Within r²SCANh, of the electrons alone, at long wavelengths, Na2BiTi2TaO3F12 (Cc, monoclinic) is found to have an optical refractive index of 1.649 and a birefringence of 0.241.

MnFeCo2 (Fm-3m, cubic) was studied in phonons alone in PBEsol, with the spins held in order, at 300 K, where its phonon contribution to the electrical resistivity at 300 K equals 12.72 μΩ-cm and its electron mean free path due to electron-phonon scattering at 300 K equals 15.5 nm.